At the rVV10 level, Nb1 Te8 Zr3 [R-3m] shows an elastic stiffness coefficient c33 of 42.58 GPa, an elastic stiffness coefficient c44 of 4.88 GPa and a Poisson's ratio (Voigt–Reuss–Hill average) of 0.309.

At the HSE level, Ag1 Al1 Mo3 Nb3 [R3] shows an elastic stiffness coefficient c33 of 289.5 GPa, an elastic stiffness coefficient c44 of 92.79 GPa and a Poisson's ratio (Voigt–Reuss–Hill average) of 0.337.

At the rev-vdW-DF2 level, Sn2PtSe6 [P-31m] shows an elastic stiffness coefficient c33 of 23.95 GPa, an elastic stiffness coefficient c44 of 7.91 GPa and a Poisson's ratio (Voigt–Reuss–Hill average) of 0.263.

At the GGA-PBEsol level, La3Rh2NiSn3 [P-62m] shows an elastic stiffness coefficient c33 of 158.6 GPa, an elastic stiffness coefficient c44 of 52.72 GPa, a Poisson's ratio (Voigt–Reuss–Hill average) of 0.312, a speed of sound (longitudinal, polycrystalline) of 4.256 km s⁻¹, a transverse acoustic velocity vT in polycrystalline form of 2.224 km s⁻¹ and a θD^el of 264.9 K.

At the GGA-PBEsol level, Zr6GaSb2 [P-62m] shows an elastic stiffness coefficient c33 of 164.9 GPa, an elastic stiffness coefficient c44 of 73.07 GPa, a maximum zone-centre vibrational frequency of the computational cell of 270.4 cm-1, a Poisson's ratio (Voigt–Reuss–Hill average) of 0.280, a speed of sound (longitudinal, polycrystalline) of 5.259 km s⁻¹ and a transverse acoustic velocity vT in polycrystalline form of 2.905 km s⁻¹.

At the GGA-PBEsol level, As2 Se1 Si1 Y4 [I-4m2] shows an elastic stiffness coefficient c33 of 196.8 GPa, an elastic stiffness coefficient c44 of 36.55 GPa, a Poisson's ratio (Voigt–Reuss–Hill average) of 0.238, a speed of sound (longitudinal, polycrystalline) of 5.260 km s⁻¹, a transverse acoustic velocity vT in polycrystalline form of 3.084 km s⁻¹ and a θD^el of 354.8 K.

According to GGA-PBEsol, Al5 As6 Ga3 Sb2 [R3m] has an elastic stiffness coefficient c33 of 128.6 GPa, an elastic stiffness coefficient c44 of 31.69 GPa, a Poisson's ratio (Voigt–Reuss–Hill average) of 0.266 and a calculated Vickers hardness (empirical relation) of 5.350 GPa.

At the GGA-PBEsol level, Au4 Ga1 Sc2 Zn1 [R-3m] shows an elastic stiffness coefficient c33 of 170.8 GPa, an elastic stiffness coefficient c44 of 14.23 GPa, a Poisson's ratio (Voigt–Reuss–Hill average) of 0.433, a speed of sound (longitudinal, polycrystalline) of 3.491 km s⁻¹, a transverse acoustic velocity vT in polycrystalline form of 1.203 km s⁻¹ and a θD^el of 157.9 K.